Simulation summary

HSE run on Ru4RhAl5, (110) film, t_film ≈ 9 Å, surface ∥ parent {310}_cubic, outermost Al → In finished: theoretical energy band gap = 0.0 eV
HSEsol run on Sc4PdIn3 (P4/mmm, tetragonal), (110) facet, film 11.6 angstroms in thickness finished: theoretical energy band gap = 0.0 eV
PBEsol+DMFT run on CrFeCoGa (F-43m, cubic), (110) facet, film 6.0 angstroms in thickness finished: theoretical energy band gap = 0.0 eV
r²SCAN run on WRh2 (I41/amd, tetragonal), (001) facet, film 22.9 angstroms in thickness finished: theoretical energy band gap = 0.0 eV
HSE run on VWPd4 (P4/mmm, tetragonal), (101) facet, film 10.6 angstroms in thickness finished: theoretical energy band gap = 0.0 eV
HISS run on Ga2Al2NP3 (R3m) finished: theoretical energy band gap = 1.2 eV
HSE run on Ba2PdPH (P21/m, monoclinic), (010) facet, film 6.6 angstroms in thickness finished: theoretical energy band gap = 1.4 eV
HSE run on NaO (Cmce), (110) surface, 10.7 Å film finished: theoretical energy band gap = 3.2 eV
GGA-PBEsol run on ZrPt5Zn4 (P4/mmm, tetragonal), (110) facet, film 4.1 angstroms in thickness finished: theoretical energy band gap = 0.0 eV
HSE run on YIrBi (P-62m, hexagonal), (10-10) facet, film 19.7 angstroms in thickness finished: theoretical energy band gap = 0.0 eV
HSEsol run on Au4Cu5Zn (C2/m, monoclinic), (110) facet, film 11.2 angstroms in thickness finished: theoretical energy band gap = 0.0 eV
r²SCAN run on Na3Sr3Sb2Bi, (10-10) film, ≈14-Å-thick layer, indices in the ordered crystal's lattice basis finished: theoretical energy band gap = 0.8 eV
r²SCAN run on U2Ni2In (P4/mbm), (100) surface, 7.4 Å film (remark: doubtful: the cell isn't fully relaxed) finished: theoretical energy band gap = 0.0 eV
HSE run on Ba2InGaBi2 (Pm) finished: theoretical energy band gap = 0.5 eV
optPBE-vdW run on Ir4Al (I4/m, tetragonal), (001) facet, film 9.6 angstroms in thickness finished: theoretical energy band gap = 0.0 eV
GGA-PBEsol run on Zr2TaRh (P4/mmm, tetragonal), (110) facet, film 4.6 angstroms in thickness finished: theoretical energy band gap = 0.0 eV
HSE run on Nb2Co3Al (P63/mmc, hexagonal) finished: theoretical energy band gap = 0.0 eV
HSE03+SOC run on Mg3Au2In (P4/mmm), (101) surface, 6.3 Å film finished: theoretical energy band gap = 0.0 eV
HSE run on Mg2SeTe (P4/mmm), (110) surface, 14.3 Å film finished: theoretical energy band gap = 1.8 eV
HSE run on Au5Cu (Amm2, orthorhombic), (010) facet, film 8.5 angstroms in thickness finished: theoretical energy band gap = 0.0 eV
r2SCAN+rVV10 run on Rb2AgCl7 (C2/m), (010) surface, 10.3 Å film finished: theoretical energy band gap = 0.8 eV
HSE12s run on HfNi5 (F-43m, cubic) finished: theoretical energy band gap = 0.0 eV
HSE run on Ag5Cu3 (I4mm, tetragonal), (100) facet, film 7.9 angstroms in thickness finished: theoretical energy band gap = 0.0 eV
r²SCAN run on BaZn2Sb2 (P-3m1), (11-20) surface, 9.1 Å film finished: theoretical energy band gap = 1.0 eV